DFT results

compound	symmetry	system	functional	remark	result
Ge3 Nb2 Si3 Ti1	#5	-	AM05	doubtful: it includes the strain energy of another functional's geometry	energy of formation -0.58 eV per atom
carbon dioxide	#136	external pressure of 1 GPa	rVV10	doubtful: two programs disagree under rVV10	hole mass (harmonic mean over directions) 2.652 m_e